r2SCAN run on ZrNiP (space group P6_3/mmc) finished: field gradient Vzz (Zr) = 0.85 ×10²¹ V/m², field gradient's asymmetry (Zr) = 0.00, quadrupole coupling size (Zr) = 3.62 MHz, highest NQR line (Zr) = 1.09 MHz, field gradient Vzz (Ni) = -0.14 ×10²¹ V/m², field gradient's asymmetry (Ni) = 0.00